Calculated properties

We ran rev-vdW-DF2 on the surface reaction CH3C(C)C(CH2)O_ads → CH3C(C)C(CH)O_ads + H_ads on single-crystal Ru(0001) and found that its TS C···H distance (bond cleavage) is 1.71 Å, its ν‡ (magnitude of the imaginary frequency, fixed slab) is 800 cm⁻¹, its transition-state net Bader charge of the adsorbate is -1.10 e and its ZPE difference between transition state and initial state is -0.17 eV.